DFT results

At the TPSS level, Be3CS [P3m1] (remark: doubtful) shows a directionally averaged hole effective mass (harmonic mean) of 0.689 m₀.

According to DFT (PBE), Sc3InN4 [C2/m] has a directionally averaged hole effective mass (harmonic mean) of 0.598 m₀.

At the DFT (r2SCAN) level, Sr2SeSO2 [R3m] shows a directionally averaged hole effective mass (harmonic mean) of 0.972 m₀.

According to PBEsol+D3(BJ), Ga5P2As2Sb [Cm] ((001)-plane biaxial strain: -3%) has a directionally averaged hole effective mass (harmonic mean) of 0.235 m₀.